First-principles data

With GGA-PBE, we obtain for monoclinic ScGaAl$_{2}$N$_{4}$ (Pm, No. 6) ((010) plane strained biaxially by +4.5%) (remark: doubtful) a hole eff. mass (directional harmonic avg.) of 1.267 m_e.
Calculations on rhombohedral Al$_{2}$PAs (R3m, No. 160) (+3% axial strain in the [0001] direction) with PBE+D3(BJ) yield a hole eff. mass (directional harmonic avg.) of 0.268 m_e.